Calculated properties

Crystal	Symmetry	Case	Method	Remark	Result
a bilayer of MoSSe (S-Mo-Se from the bottom) on MoSSe (Se-Mo-S from the bottom) in AbA BcB stacking	-	at -2% biaxial strain, sites lettered from the bottom, anions in capitals	rev-vdW-DF2 with spin-orbit coupling	not checked against measurements	splitting of the top two valence bands at K 72 meV; mean electrostatic potential at the upper layer's atoms minus the lower's -68.1 mV
fluorinated bixbyite In2O3(111), F areal density 3.4 × 10¹⁴ cm⁻²	-	ligand transfer F* + HBr → Br* + HF, which hands Br to a top In atom (originally bonded to 3 O and 3 F), 1.78 nm² supercell	r²SCAN+rVV10	-	Bader charge of the reacting F atom at the transition state -0.77 e; Bader charge of the reacting H atom at the transition state 0.39 e; Bader charge of the reacting Br atom at the transition state -0.33 e
α-beryllium oxide	-	Br in an interstitial position (Br_{i}), lowest-energy state along the hop path	GGA-PBEsol	a rival form or path lies close; not checked against measurements	lowest principal value of the elastic dipole (positive if it expands the crystal) (charge +1, Fermi level at the valence band top) 27.9 eV; middle principal value of the elastic dipole (positive if it expands the crystal) (charge +1, Fermi level at the valence band top) 33.7 eV; highest principal value of the elastic dipole (positive if it expands the crystal) (charge +1, Fermi level at the valence band top) 44.2 eV
thermal ALD of Mo5Si3 on Si-terminated Mo5Si3(110) from Mo(N(CH3)2)4, then SiH4, then H2	-	doses: 10 Pa for 2 s then 100 Pa for 10 s then 100 Pa for 10 s, with 5 s purges	a mean-field microkinetic model on rev-vdW-DF2 (worse than guessing on published processes)	this model missed its lab check; growth from the precursor alone may be false; the model has no sink for the precursor's carbon, so any that stays limits growth; unlimited, CVD-like growth from an endless supply of gas, off the film's composition, with solid C favoured; the precursor alone deposits more if its residues can form a compound	net Mo growth per cycle (200 °C) 0.34 atoms/nm²; net Si growth per cycle (200 °C) 0.67 atoms/nm²
substitutional C at the N site in an amorphous HfO2 stack between TiN(001) electrodes	-	interface 1, electrode-side interfacial plane, coordination 5 Ti, 8.6×10^13 cm^-2	GGA-PBEsol	one site in one model	Bader charge of the C atom -1.66 e
acidic B–O hydrolysis by H3O⁺(aq) in borosilicate glass modeled as the B(OH)2–OSi(OH)3 cluster	-	plus 6 explicit H2O, etchant conc. 1 M, proceeding associatively	PBE0-D3(BJ)/SMD//B3LYP-D4	this method missed its lab check; probably too high, as the hydronium must stay beside the bond	Gibbs energy barrier at 25 °C (largest rise from the reactants or any minimum reached first) 51.3 kJ/mol; log10 of the Eyring rate per bond in s⁻¹ (25 °C, 1 mol/L of etchant) 3.8
amorphous solid Ni48Al12C40	-	rapidly cooled from the melt, vibrations excluded	LDA + Kubo-Greenwood on PBEsol geometries	the same calculation in r2SCAN missed its lab check on glasses; some light atoms bonded to each other; not fully relaxed; a learned potential made the glass	residual resistivity 230 μΩ cm
amorphous indium zinc oxide with an atomic In:Zn ratio of 5:1	-	In atom (neighbours O at 2.09, 2.10, 2.14, 2.18 and 2.24 Å; nearest metal In at 3.17 Å; 2.1 Å from the defect) at an O vacancy (charge +2; the missing O was bonded to 4 In; nearest metals In at 2.1 Å, In at 2.4 Å, In at 2.6 Å, In at 3.1 Å and In at 3.1 Å)	r²SCAN ΔSCF	not checked against measurements; a learned potential made the glass; without the cell's charged background, about 0.2 eV higher per unit of positive charge	core-level In 3d binding-energy shift (relative to its element's mean in the defect-free film) 0.48 eV
gallium phosphide	-	pair made of O substituting for P and a vacancy on the Ga sublattice (O_{P}–V_{Ga}), charge -1, spin 1/2, about C1 symmetry, nucleus: Ga with 4 P at 2.33 to 2.38 Å, 2.33 Å from the atom with the most spin	PBEsol on HSE06 geometries	the isotropic part lacks core polarization	isotropic ⁶⁹Ga hyperfine coupling a -18.0 MHz; axial ⁶⁹Ga hyperfine coupling b (A∥ = a + 2b) 1.74 MHz
α-cristobalite SiO2(101) with a single-silanol density of 4.9 nm⁻²	-	band of the torsion of OH bonded to Si (mixed with the C-C stretch of CH3 bonded to C; one mode per cell) at the reacting site after the step O-HfCl3* + tBuOH → O-HfCl2(OtBu)* + HCl (earlier: HfCl4 binds at O-H and loses Cl as HCl), 1.6 nm² surface cell	rev-vdW-DF2	not checked against measurements; the product may have lower forms	infrared intensity (per cell, field normal to the surface) 2.2 km/mol
amorphous indium zinc oxide with an atomic In:Zn ratio of 1:2	-	Zn atom (bonded to 4 O; 3.88 Å from the defect) (the lower in coupling of 2 such) at an O vacancy (charge 0; the missing O was bonded to 4 Zn; nearest metals Zn at 1.6 Å, Zn at 1.7 Å, Zn at 1.8 Å, Zn at 2.4 Å and Zn at 3.4 Å)	HSE06 on r²SCAN geometries	such values missed their lab check; a learned potential made the glass	quadrupole coupling C_Q of ⁶⁷Zn 15.8 MHz
metal-ferroelectric-metal stack of (001)-oriented P4mm BaTiO3 and Al(001) electrodes at zero bias	-	16 cation planes thick, ending in TiO2 below and BaO above, fcc Al strained to fit the film, started as one domain, polarized toward the top interface, polarity named as it started, planes counted from the interface that the polarization points away from	r²SCAN+rVV10	not checked against measurements; the film split into two opposed domains, so its polarization and field are only means; an electrode reconstructed	density of states at the Fermi level in cation plane 7 0.90 per eV per cation; density of states at the Fermi level in cation plane 8 0.013 per eV per cation; density of states at the Fermi level in cation plane 9 1.1 per eV per cation; density of states at the Fermi level in cation plane 10 0.013 per eV per cation; density of states at the Fermi level in cation plane 11 0.90 per eV per cation; density of states at the Fermi level in cation plane 12 0.010 per eV per cation
niobium nitride	P-6m2, No. 187	vacancy-assisted Y migration, substitutional on the Nb site, paired with a Nb vacancy, chemical potentials limited by the elemental phases or spontaneous vacancy formation, competing compounds neglected	optB86b-vdW on r²SCAN geometries	the same calculation in r2SCAN missed its lab check; diffusion in real samples may be far faster	activation energy of diffusion with equilibrium vacancies (Nb-rich) 6.09 eV; activation energy of diffusion with equilibrium vacancies (N-rich) 3.42 eV
indium gallium arsenide (InGaAs2)	-	lattice In atom given an initial recoil energy, near-[-1-1-1] kick (about 3° off) in CuAu-ordered zinc blende, 144-atom cell, T = 0 K, struck atom bonded to 4 As, 67° from the nearest bond, line passing 2.1 Å from the As atom 4.3 Å ahead	r²SCAN molecular dynamics	-	farthest excursion of the struck atom (after a recoil of 6.91 eV) 3.02 Å; farthest excursion of the struck atom (after a recoil of 8.29 eV) 3.62 Å; farthest excursion of the struck atom (after a recoil of 9.95 eV) 5.19 Å
a 5-atom Sb cluster on Si(100)-(2×1), with one H on each dimer atom	-	lowest form found, unreacted with the surface	GGA-PBEsol	the same calculation in r2SCAN+rVV10 missed its lab check	binding energy per atom against free atoms (positive if bound) 2.53 eV
InGaZnO4 with an amorphous structure	-	O atom (bonded to 2 In and 1 Ga; 3.27 Å from the defect) at interstitial H (charge -1; as a hydroxyl; nearest metals Ga at 2.6 Å, Ga at 2.7 Å, In at 2.9 Å, Ga at 3.0 Å and Ga at 3.4 Å)	r2SCAN meta-GGA	not checked against measurements; a learned potential made the glass; metals trap two of the electrons, and in HSE06 such forms are almost never as stable as charge +1; includes a lasting rearrangement of the glass; without the cell's charged background, about 0.2 eV higher per unit of positive charge; with the core hole its sign may differ	initial-state O 1s binding-energy shift (relative to its element's mean in the defect-free film) -0.40 eV; initial-state O 1s binding-energy shift (relative to the same atom without the defect) 0.09 eV
H-covered 4H-SiC(11-20)	-	reaction Al(CH3)3(g) + H* → Al(CH3)2* + CH4(g) (exchange with a surface group; the two bonds swap partners) at a surface Si atom, 1.07 nm² cell	HSE06-D3(BJ)//r²SCAN+rVV10	not checked against measurements	activation barrier (from the adsorbed state) 1.66 eV; transition-state energy (relative to the separated reactants) 0.89 eV; reverse barrier (from the adsorbed products) 1.47 eV; overall barrier (largest rise from any state to a later one, desorption included) 1.66 eV
hydrogenated amorphous SiC with 42 atomic percent hydrogen (simulated as Si40C44H60)	-	reaction Si-C + H2S → Si-SH + H-C of one molecule with one Si-C bond, one representative bond (d = 1.88 Å), attacked Si with 4 C neighbours, leaving C with 2 H and 2 Si neighbours at 107°, 108°, 111° to the bond, pre-reaction complex	r²SCAN+rVV10	the glass is a bond-switching model	distance from the attacked Si to the leaving C 1.88 Å; distance from the attacked Si to the molecule's S 4.78 Å; distance from the molecule's S to the transferred H 1.34 Å; distance from the leaving C to the transferred H 4.88 Å
amorphous In-Ga oxide (In:Ga = 1:2)	-	O atom (neighbours Ga at 1.79 Å (which has 4 O), Ga at 1.89 Å (5 O), Ga at 2.00 Å (6 O)), defect-free, quenched sample 2, 1 eV broadening, energy scale calibrated to ZnO's measured peak	r²SCAN with a full core hole	not checked against measurements; a learned potential made the glass	peak cross-section of the O K-edge absorption (1st of 3 peaks) 1.43 Mb; peak cross-section of the O K-edge absorption (2nd of 3 peaks) 0.92 Mb; peak cross-section of the O K-edge absorption (3rd of 3 peaks) 0.71 Mb
Σ5 (310) symmetric tilt grain boundary about the [001] axis in L12 Al3Sc, with Co substituting for Al	-	solute coverage 1.89 atoms/nm²	PBEsol + Landauer transport	the same calculation in r2SCAN missed its lab check on pure metals' clean boundaries; may not be converged	specific resistance added to the clean boundary's 0.080 fΩ m²; specific resistance 1.84 fΩ m²; mean electron reflection probability 51.7 %; Landauer conductance per area 0.2806 ×10¹⁵ S/m²
polar orthorhombic (Pca21) ZrO2	-	(011) film at -2% biaxial strain, lowest unconstrained path found for polarization reversal in 32 formula units	r²SCAN+rVV10	not checked against measurements; the path passes a structure below both polar states	switching barrier 19.4 meV per formula unit
otherwise H-covered Ge(001)-2×1	-	reaction I* + H* → HI(g) (recombinative desorption) at facing atoms of two dimer rows (Ge-I and Sn-H), 2.56 nm² cell	r²SCAN+rVV10	its electronic state is in doubt	zero-point correction to the reaction energy (to the separated products) -0.05 eV
amorphous-phase SnO2	-	reaction Sn-O + NH3 → Sn-NH2 + H-O of one molecule with one Sn-O bond, site: 2.12 Å Sn–O bond (typical), attacked Sn CN 6 (O), leaving O with 4 Sn neighbours at 95°, 100° and 117° to the bond, end point of the reaction	r²SCAN+rVV10	a learned potential made the glass; other bonds change too	Bader charge of the attacked Sn 2.53 e; Bader charge of the leaving O -1.31 e; Bader charge of the molecule's N -1.35 e; Bader charge of the transferred H 0.64 e
cristobalite-like germanium diselenide	I-42d, No. 122	Au substituting for Ge (Au_{Ge})	DD-RSH-CAM	-	distance from the Au atom to its nearest neighbour, Se (charge +3) 2.57 Å; displacement of the Au atom from the lattice site (charge +3) 1.72 Å; distance from the Au atom to its nearest neighbour, Se (charge +2) 2.45 Å; displacement of the Au atom from the lattice site (charge +2) 1.82 Å; distance from the Au atom to its nearest neighbour, Se (charge +1) 2.45 Å; displacement of the Au atom from the lattice site (charge +1) 1.64 Å